Calculated properties

orthorhombic ErGeIr (space group Pnma, no. 62), 193Ir Mössbauer spectrum
functional: DFT-r2SCAN
iridium isomer shift referenced to metallic iridium: -0.01 mm/s
Ir quadrupole splitting: 2.46 mm/s
V_zz at the Ir nucleus: 13.9 ×10²¹ V/m²
Ir quadrupolar asymmetry parameter η_Q: 0.96

tetragonal CoGa2Mn (space group I4/mmm, no. 139)
functional: DFT-r2SCAN
absolute value of the nuclear quadrupole coupling constant of cobalt: 78.1 MHz
highest ν_NQR(Ga): 7.10 MHz